| formula | symmetry | case | method | remark | specific surface energy [J/m²] |
|---|---|---|---|---|---|
| ordered Mg₀.₂₅Zn₀.₇₅O | Amm2 | (010) facet, 4.0 Å thick film | rigid-ion Morse (force field) | - | 3.05 |
| InGaO₃ | R3̄ | (0001) facet, 14.1 Å thick film | PBE+D3(BJ) | doubtful: it includes the strain energy of another functional's geometry | 1.42 |
| ZrTaC2 | R-3m | (10-10) surface, 4.6 Å film | PBEsol | - | 4.08 |
| RuNiGe₂ | Pmn2₁ | (100) facet, 9.4 Å thick film | LDA | doubtful: it includes the strain energy of another functional's geometry | 1.97 |
| LaCuAl₃ | I4mm | (100) facet, 4.3 Å thick film | PBE+D3(BJ) | doubtful: it includes the strain energy of another functional's geometry | 1.59 |
| FeMo2 | P-3m1 | (11-20) surface, 10.9 Å film | PET-OMat-S (machine-learned potential) | - | 2.54 |
| Ca2Cu | Pnma | (010) surface, 6.2 Å film | r2SCAN | doubtful: it includes the strain energy of another functional's geometry | 0.68 |
| perovskite MgGeO₃ | - | (100) facet, 7.7 Å thick film | rigid-ion Morse (force field) | - | 1.89 |